With r²SCAN-D4//ωB97X-D3(BJ), we obtain for the gas-phase ion-pair formation e⁻ + Cu(acac)(thf) → Cu(acac)⁻ + THF⁺ + e⁻ (acac: acetylacetonato, thf: tetrahydrofuran) (remark: not checked against measurements) a thermodynamic threshold (T = 0 K) of 9.39 eV.

With B2GP-PLYP-D3(BJ)//ωB97X-D3(BJ), we obtain for the gas-phase ion-pair formation e⁻ + BCpMe2 → BMe2⁺ + Cp⁻ + e⁻ (remark: not checked against measurements) a thermodynamic threshold (T = 0 K) of 7.81 eV.

With CCSD(T)//ωB97X-D3(BJ), we obtain for the gas-phase ion-pair formation e⁻ + P(SiMe3)Cl2 → PCl2⁻ + SiMe3⁺ + e⁻ (remark: not checked against measurements) a thermodynamic threshold (T = 0 K) of 7.55 eV.

Calculations on the gas-phase dissociative ionization e⁻ + Y(iPr-fmd)3 → Y(iPr-fmd)2⁺ + iPr-fmd + 2 e⁻ (iPr-fmd: N,N'-diisopropylformamidinato) with ωB97M-V//ωB97X-D3(BJ) (remark: not checked against measurements) yield a thermodynamic threshold (T = 0 K) of 9.34 eV.

Calculations on the gas-phase ion-pair formation e⁻ + CrO2(OH)(OiPr) → CrO2(OiPr)⁺ (rearranged) + OH⁻ + e⁻ with B2GP-PLYP-D3(BJ)//ωB97X-D3(BJ) (remark: not checked against measurements) yield a thermodynamic threshold (T = 0 K) of 10.03 eV.

Calculations on the gas-phase dissociative ionization e⁻ + WCl5(OtBu) → WCl5⁺ + OtBu + 2 e⁻ with ωB97M-V//ωB97X-D3(BJ) (remark: not checked against measurements) yield a thermodynamic threshold (T = 0 K) of 11.63 eV.

With r²SCAN-D4//ωB97X-D3(BJ), we obtain for the gas-phase ion-pair formation e⁻ + Zr(NMe2)3(SMe) → Zr(NMe2)3⁺ + SMe⁻ + e⁻ (remark: not checked against measurements) a thermodynamic threshold (T = 0 K) of 7.17 eV.

Calculations on the gas-phase dissociative ionization e⁻ + ScCp2(SiH3) → ScCp2 + SiH3⁺ + 2 e⁻ with B2GP-PLYP-D3(BJ)//ωB97X-D3(BJ) (remark: not checked against measurements) yield a thermodynamic threshold (T = 0 K) of 10.63 eV.

Calculations on the gas-phase dissociative ionization e⁻ + PH(NEt2)2 → P(NEt2)2⁺ + H + 2 e⁻ with B2GP-PLYP-D3(BJ)//ωB97X-D3(BJ) (remark: not checked against measurements) yield a thermodynamic threshold (T = 0 K) of 8.26 eV.

With B2GP-PLYP-D3(BJ)//ωB97X-D3(BJ), we obtain for the gas-phase dissociative ionization e⁻ + TiCl3(dmp) → TiCl2(dmp) + Cl⁺ + 2 e⁻ (dmp: 3-dimethylaminopropyl) (remark: not checked against measurements) a thermodynamic threshold (T = 0 K) of 16.65 eV.

Calculations on the gas-phase dissociative electron attachment e⁻ + Co(CO)2(NO)(NH3) → Co(CO)2(NH3)⁻ + NO with CCSD(T)//ωB97X-D3(BJ) (remark: not checked against measurements; some of this molecule's thresholds have a large triples correction) yield a thermodynamic threshold (T = 0 K) of 1.02 eV.

With B2GP-PLYP-D3(BJ)//ωB97X-D3(BJ), we obtain for the gas-phase dissociative ionization e⁻ + Sb(tBu)Cl2 → Sb(tBu)Cl + Cl⁺ + 2 e⁻ (remark: not checked against measurements) a thermodynamic threshold (T = 0 K) of 16.35 eV.

With CCSD(T)//ωB97X-D3(BJ), we obtain for the gas-phase dissociative electron attachment e⁻ + BCl2(Me-amd) → BCl(Me-amd)⁻ + Cl (Me-amd: N,N'-dimethylacetamidinato) (remark: not checked against measurements) a thermodynamic threshold (T = 0 K) of 3.87 eV.

With r²SCAN-D4//ωB97X-D3(BJ), we obtain for the gas-phase dissociative ionization e⁻ + MgCl(SMe) → MgCl + SMe⁺ (rearranged) + 2 e⁻ (remark: not checked against measurements) a thermodynamic threshold (T = 0 K) of 11.00 eV.

With ωB97M-V//ωB97X-D3(BJ), we obtain for the gas-phase dissociative ionization e⁻ + GeMe3(NiPr2) → GeMe2(NiPr2) + CH3⁺ + 2 e⁻ (remark: not checked against measurements) a thermodynamic threshold (T = 0 K) of 13.02 eV.

Calculations on the gas-phase dissociative electron attachment e⁻ + Ti(CH2tBu)Cl3 → Ti(CH2tBu)Cl2 + Cl⁻ with PBE0-D3(BJ)//ωB97X-D3(BJ) (remark: not checked against measurements) yield a thermodynamic threshold (T = 0 K) of 0.65 eV.